{"formula": "SnGe5Si2", "sg": "Pmm2, orthorhombic", "case": "In incorporated on the Sn sublattice, 1 in 4", "xc": "r2SCAN", "computed energy gap between occupied and unoccupied states [eV]": 0.000}
{"formula": "(100)-oriented Cs2CaCl2I2 surface", "sg": "I4/mmm, tetragonal", "case": "5.4 Å film", "xc": "r2SCAN", "E_vac − E_CBM [eV]": 1.11}
{"formula": "Ba2CePtO6", "sg": "Fm-3m, cubic", "case": "neutral O monovacancy, 40-atom cell, from the pure elements", "xc": "SevenNet-l3i5+D3(BJ) (machine-learned potential)", "defect formation enthalpy ΔHf [eV]": 2.96}
{"formula": "Nb2Te3", "sg": "C2/m, monoclinic", "xc": "LDA", "remark": "doubtful: it includes the strain energy of another functional's geometry", "E_form [eV per atom]": -0.47}
{"formula": "Hf2ZrTiSe8", "sg": "P1", "case": "Sb substituting for Se (site 4 of 8), 1 in 16", "xc": "rev-vdW-DF2", "substitutional energy [eV]": 2.38}
{"formula": "RbBS2", "case": "(11-20) thin film, about 8 Å thick, with Na for the outermost Rb", "xc": "sX-LDA", "E_vac − E_VBM [eV]": 5.64}
{"formula": "LaMnAl3", "sg": "Pm-3m, cubic", "xc": "r2SCAN", "D(E) averaged from about 0.4 eV below to about 0.4 eV above EF [states/eV per atom]": 0.337, "Hill-averaged shear modulus GH [GPa]": 61.13, "Hill-averaged Young's modulus [GPa]": 149.8, "elastic constant C11 [GPa]": 243.9, "elastic constant C12 [GPa]": 14.32, "elastic constant C44 [GPa]": 38.97}
{"formula": "Rh5NiIn6", "sg": "P2/m, monoclinic", "xc": "r2SCAN+rVV10", "E_form [eV per atom]": -0.46}
{"formula": "chalcopyrite CdSnAs2", "sg": "I-42d, tetragonal", "case": "Bi incorporated on the Cd sublattice, 1 in 8", "xc": "r2SCAN", "substitutional energy [eV]": 1.90}
{"formula": "Ca2Cu3ZnGa4", "sg": "P-4m2", "case": "neutral Ga vacancy (site 1 of 3), 30-atom cell, from the pure elements", "xc": "PBEsol", "defect formation enthalpy ΔHf [eV]": 1.73}
{"formula": "Sn4S3Se3Te2", "sg": "Pm, monoclinic", "case": "neutral Sn monovacancy (next to 2 S and 4 Se), 24-atom cell", "xc": "r2SCAN+D3(BJ)", "D(E) averaged from about 0.4 eV below to about 0.4 eV above EF [states/eV per atom]": 0.163}
{"formula": "Pt2Pd9Cu", "sg": "P4/mmm, tetragonal", "xc": "HSE06", "E_form [eV per atom]": -0.06}
{"formula": "Fr2KCl3", "sg": "P-3m1", "xc": "PET-MAD-S 1.6 (machine-learned potential)", "bulk modulus K [GPa]": 14}
{"formula": "LaScTa2O8", "sg": "P2, monoclinic", "xc": "HSE06", "energy relative to the composition-weighted average of LaTaO4 and ScTaO4 in their P2/c forms [meV atom⁻¹]": 51.27}
{"formula": "MnSn2SbO8", "sg": "Cmmm, orthorhombic", "xc": "PBEsol+U", "D(E) averaged from about 0.4 eV below to about 0.4 eV above EF [states/eV per atom]": 0.035, "spin polarization around the Fermi energy [%]": 99.50, "largest local spin magnetic moment μ_spin [μB]": 3.856}
{"formula": "Cs2LiCoC6N6", "sg": "Fm-3m, cubic", "case": "neutral Cs monovacancy, 32-atom cell, from the pure elements", "xc": "MACE-MPA-0 (machine-learned potential)", "defect formation enthalpy ΔHf [eV]": 3.80}